DFT results

crystal; case; functional; remark; result
fluorinated α-Al2O3(0001), with 15.3 bridging F per nm²; etch step *AlF3 + HF(g) → *AlF3-F + H (on 1 O) (HF splitting its H-F bond), 1.37 nm² surface cell; RPBE//r2SCAN+rVV10; "not checked against measurements; a lower path may exist; a surface atom is also pulled from its site"; "activation barrier (from the adsorbed state) 4.35 eV; transition-state energy (relative to the separated reactants) 4.37 eV"
α-cristobalite SiO2(101) with 4.9 single silanols per nm²; "etch step (*NH)2(*O)SiF + HF(g) + H2O(g) → (*NH)(*O)SiF2···*NH2 + H2O(g) (HF adding across the Si-N back bond, with H2O as the proton's relay; NH in place of two of the site's O neighbours), 1.63 nm² cell"; rev-vdW-DF2//r2SCAN+rVV10; r2SCAN+rVV10 missed its lab check on barriers; "activation barrier (from the adsorbed state) 0.84 eV; transition-state energy (relative to the separated reactants) -0.36 eV; reverse barrier (from the adsorbed products) 0.51 eV"
otherwise clean silicon (001)-(2×1) surface; reaction CH3* + H* → CH4(g) (recombinative desorption) at the two atoms of one dimer (Ge-CH3 and Ge-H), 2.36 nm² surface cell; RPBE//r2SCAN+rVV10; "r2SCAN+rVV10 missed its lab check on barriers; a higher saddle may lie on the way; other bonds change too; the surface rearranged as it relaxed"; "activation barrier 2.03 eV; reverse barrier (from the adsorbed products) 1.63 eV"
4H-SiC(0001), with one H on each top Si atom; reaction Si-H* + SiMe3(NMe2) → Si-SiMe3* + HNMe2 (ligand exchange on a hydrogen-ended surface), 0.98 nm² cell; rev-vdW-DF2//r2SCAN+rVV10; "not checked against measurements; on the hexagonally stacked one of this polytype's two terraces"; "activation barrier (from the adsorbed state) 2.61 eV; transition-state energy (relative to the separated reactants) 2.20 eV; reverse barrier (from the adsorbed products) 1.73 eV; overall barrier (largest rise from any state to a later one, desorption included) 2.61 eV"
Si(100)-(2×1):H, one H per surface dimer atom; reaction Si-H* + MoOCl4 → Si-MoOCl3* + HCl (ligand exchange on a hydrogen-ended surface), 1.18 nm² surface cell; HSE06-D3(BJ)//r2SCAN+rVV10; "not checked against measurements; a higher saddle may lie on the way; a more strongly bound state lies off this path; its electronic state is in doubt; the path was followed in a higher electronic state"; "activation barrier (from the adsorbed state) 0.88 eV; overall barrier (largest rise from any state to a later one, desorption included) 0.88 eV"
bare TiN(100) surface; "reaction Mo(NMe2)4 → C8H23MoN4* + H* (by C-H scission, on the surface's metal atoms; Mo(NMe2)4 = tetrakis(dimethylamido)molybdenum), 1.16 nm² supercell"; RPBE//r2SCAN+rVV10; "r2SCAN+rVV10 missed its lab check on barriers; crowded by its periodic images; the path was followed in a higher electronic state"; "activation barrier (from the adsorbed state) 0.29 eV; transition-state energy (relative to the separated reactants) 1.02 eV"
Ge(111), with one Cl on each top Ge atom; "etch step (*Ge)2GeCl2 → the surface without it + GeCl2(g) (GeCl2 leaving; once the site has reacted with 1 HCl), 1.25 nm² cell"; RPBE//r2SCAN+rVV10; "r2SCAN+rVV10 missed its lab check on barriers; includes the strain of a crowded layer"; "activation barrier 0.12 eV; reverse barrier (from the adsorbed products) 0.51 eV; overall barrier (largest rise from any state to a later one, desorption included) 0.12 eV"
amorphous Si₃N₄ slab bearing 4.3 NH₂ and 4.3 NH per square nanometer of surface; etch step (*N)2(*NH)SiF + H2O(g) → (*N)(*NH)SiF(OH) + *NH (H2O breaking the Si-N back bond (to *N)), site: Si, initial bonds: F 1.61 Å, N 1.70 Å, N 1.78 Å, N 1.82 Å, bond broken: 1.82 Å, cell area: 1.16 nm²; RPBE//r2SCAN+rVV10; "r2SCAN+rVV10 missed its lab check on barriers; its edge-sharing tetrahedra may be unusually reactive; one patch of a glass that a learned potential made; one site of one small amorphous model; the surface is metastable, as it has a lower form"; "activation barrier (from the adsorbed state) 1.60 eV; transition-state energy (relative to the separated reactants) 1.26 eV; reverse barrier 2.66 eV"
AlN(10-10), with one F on each top Al and one H on each top N; etch step *AlF + *NH + HF(g) + H2O(g) → *AlF-F + *NH-H + H2O(g) (HF splitting its H-F bond over AlF and NH, with H2O as the proton's relay), 0.93 nm² cell; HSE06-D3(BJ)//r2SCAN+rVV10; not checked against measurements; "activation barrier (from the adsorbed state) 1.67 eV; transition-state energy (relative to the separated reactants) 0.55 eV; reverse barrier (from an intermediate) 0.25 eV; overall barrier (largest rise from any state to a later one, desorption included) 2.13 eV"
Al(111) at a terrace loading of 3.6 I/nm²; etch step *AlI + *I → AlI2(g) (the Al is an adatom, and takes I from the terrace), 1.10 nm² surface cell; rev-vdW-DF2//r2SCAN+rVV10; "not checked against measurements; another form of the site takes a further ligand with no barrier; the saddle may be that of another motion"; activation barrier 0.03 eV
glassy Hf₂Si₂O₅N₂; reaction Si-N + NH3 → Si-NH2 + H-N of one molecule with one Si-N bond, arithmetic mean across 3 typical bonds; r2SCAN+rVV10; "barely checked against measurements; a learned potential made the glass; probably about 0.2 eV too low, to judge by coupled cluster on molecules; the search is unsure in glasses with a metal; at some sites the attacked bond doesn't fully break; at some sites a higher saddle may lie on the way; at some sites it includes the molecule's move from another atom, where it may react more easily"; activation barrier (from the molecule's lowest state beside the bond) 3.11 eV
bare Cu(111); reaction SiH2I2 → SiHI2* + H*, 0.88 nm² cell; RPBE//r2SCAN+rVV10; "r2SCAN+rVV10 missed its lab check on barriers; the adsorbed molecule has a nearly broken bond"; activation barrier (from the adsorbed state) 1.04 eV